First-principles data

At the PBE level, cubic Ba2ZrHfO6 (No. 225) shows an energy of formation of -3.36 eV/atom. According to AM05, hexagonal HfZrAl3C4 (No. 187) (remark: doubtful: it includes the strain energy of another functional's geometry) has an energy of formation of -0.49 eV/atom. According to PET-OMAD-S (machine-learned potential), orthorhombic Ta2C3 (No. 62) has an energy of formation of -0.20 eV/atom. At the BLYP level, hexagonal ZrTiAs2 (No. 187) (ordering with P-6m2 symmetry, 9% of pairs unlike) shows an energy of formation of -0.99 eV/atom. At the vdW-DF-cx level, monoclinic sodium monosilicide (NaSi) (No. 15) shows an energy of formation of -0.02 eV/atom. At the PET-MAD-S 1.6 (machine-learned potential) level, trigonal GaAl3As2N6 (No. 156) shows an energy of formation of -0.54 eV/atom. According to PBEsol, orthorhombic Sb2AlFeO6 (No. 25) (remark: not the ground state) has an energy of formation of -1.68 eV/atom. At the PET-OMat-S (machine-learned potential) level, orthorhombic PtAl3 (No. 65) shows an energy of formation of -0.48 eV/atom. According to LDA, trigonal Y3GaN4 (No. 156) (remark: doubtful: it includes the strain energy of another functional's geometry) has an energy of formation of -1.70 eV/atom. At the PBEsol level, orthorhombic Li2ClBr (No. 38) shows an energy of formation of -1.69 eV/atom. According to optB88-vdW, rhombohedral Pb2SiC (No. 160) (remark: doubtful: it includes the strain energy of another functional's geometry) has an energy of formation of 0.82 eV/atom. According to PBE, β-quartz beryllium difluoride has an energy of formation of -3.26 eV/atom. Experimentally, BeF2 (phase not stated) has a formation enthalpy of -1026.8 kJ/mol (298 K). According to AM05, TaTi3Si2Ge2 (Pmmm) (remark: doubtful: it includes the strain energy of another functional's geometry) has an energy of formation of -0.48 eV/atom. At the LDA level, monoclinic InGaSb2 (No. 8) (remark: doubtful: it includes the strain energy of another functional's geometry) shows an energy of formation of -0.08 eV/atom. At the LAK level, rhombohedral BAl5N6 (No. 155) (remark: doubtful: it includes the strain energy of another functional's geometry) shows an energy of formation of -1.29 eV/atom. At the SevenNet-0 (machine-learned potential) level, MgZn3O4 (Imm2) shows an energy of formation of -1.72 eV/atom. At the PBEsol level, GeSb2Se2Te2 (Imm2) shows an energy of formation of -0.09 eV/atom. At the PBEsol level, B2 nickel monosilicide (No. 221) (remark: doubtful: it includes the strain energy of another functional's geometry) shows an energy of formation of -0.36 eV/atom. In the lab, NiSi (Pnma) shows a formation enthalpy of -83.9 kJ/mol, or -0.435 eV/atom (298 K). According to LDA, rhombohedral Pb2Zn3S4Se (No. 160) (remark: doubtful: it includes the strain energy of another functional's geometry) has an energy of formation of -0.60 eV/atom. According to PBE, In3GaTe4 (I-42m) (remark: doubtful: it includes the strain energy of another functional's geometry) has an energy of formation of -0.27 eV/atom. At the PET-OMat-S (machine-learned potential) level, rhombohedral In2Al5As5Sb2 (No. 160) shows an energy of formation of -0.30 eV/atom. At the LDA level, tetragonal TaVS5 (No. 107) shows an energy of formation of -0.55 eV/atom. At the PBE level, HfMnP (Pnma) shows an energy of formation of -1.01 eV/atom. According to PBEsol, Cu3In3N2Bi2 (P4mm) has an energy of formation of 0.38 eV/atom.